DFT (PBEsol) run on SrHf2N3 [Immm], neutral missing nitrogen atom (VN) (4-fold site), 30-atom cell, μi = μi(pure element) finished: formation energy = 3.98 eV
MACE-MPA-0+D3(BJ) (machine-learned potential) run on HfTi3O8 [C222], neutral O interstitial, 36-atom cell, from the pure elements finished: formation energy = 1.15 eV
DFT (r2SCAN) run on B3N2As [P3m1], neutral missing boron atom (VB) (site 3 of 6), 48-atom cell, μi = μi(pure element) finished: formation energy = -3.17 eV
r²SCAN+SOC run on NbMo4SSe9, neutral molybdenum-on-selenium antisite defect (MoSe) (site 2 of 5) in a sheet, 30-atom cell, μi = μi(pure element) (remark: doubtful: it includes the strain energy of another functional's geometry) finished: formation energy = 3.98 eV
r²SCAN+rVV10 run on Fe2P2O7 [P2_1/c], neutral missing oxygen atom (VO) (site 1 of 4), 44-atom cell, μi = μi(pure element) finished: formation energy = 4.16 eV
DFT (PBEsol) run on Y2Ni3IrGe4 [P-4m2], neutral Ni vacancy (4-fold site), 30-atom cell, from the pure elements finished: formation energy = 1.50 eV
r²SCAN+D4+SOC run on La3Ga3Al [P-1], neutral aluminum-on-lanthanum antisite defect (AlLa) (next to 2 Al, 6 Ga and 4 La), 28-atom cell, μi = μi(pure element) (remark: doubtful: it includes the strain energy of another functional's geometry) finished: formation energy = 1.37 eV
DFT-LDA run on ZrSHBr, neutral sulfur-on-bromine antisite defect (SBr) in a sheet, 48-atom cell, μi = μi(pure element) (remark: doubtful: it includes the strain energy of another functional's geometry) finished: formation energy = 1.15 eV
DFT (r2SCAN) run on ordered W0.25Mo1.75N [Pmm2], neutral missing molybdenum atom (VMo) (site 4 of 7), 24-atom cell, μi = μi(pure element) finished: formation energy = 1.14 eV
MS-PBEl run on Hf4PdCu [P4/mmm], neutral Pd vacancy, 54-atom cell, from the pure elements (remark: doubtful: it includes the strain energy of another functional's geometry) finished: formation energy = 2.36 eV
DFT-LDA run on NbW5Mo2 [C2/m], neutral interstitial hydrogen atom (H_{i}), 24-atom cell, μi = μi(pure element) (remark: doubtful: it includes the strain energy of another functional's geometry) finished: formation energy = 0.01 eV
SevenNet-l3i5 (machine-learned potential) run on LaBSiO5 [P31], neutral He interstitial, 24-atom cell, from the pure elements finished: formation energy = 0.96 eV
DFT (r2SCAN) run on SnTiNb2S8, neutral missing sulfur atom (VS) (site 7 of 8) in a sheet, 36-atom cell, μi = μi(pure element) finished: formation energy = 1.70 eV
DFT (PBEsol) run on cubic Laves phase HfMo2, neutral interstitial hydrogen atom (H_{i}), 24-atom host supercell, Hf-rich regime finished: formation energy = -0.31 eV
SevenNet-0 (machine-learned potential) run on ordered Sn0.5Si0.125Ge0.375 [Pmm2], neutral missing germanium atom (VGe) (next to 2 Ge and 2 Sn), 32-atom cell, μi = μi(pure element) finished: formation energy = 0.32 eV
DFT (PBEsol) run on AcYTl2Se4 [P2/m], neutral thallium-on-actinium antisite defect (TlAc), 32-atom cell, μi = μi(pure element) finished: formation energy = 4.92 eV